Simulation summary

When a two-dimensional (2D) nanosheet of ordered Hf$_{0.75}$Zr$_{0.25}$Se$_{2}$ (+6% uniaxial strain along a shortest lattice vector, other dimensions held) is calculated with HSE03, the calculated minimum direct band gap is 1.256 eV.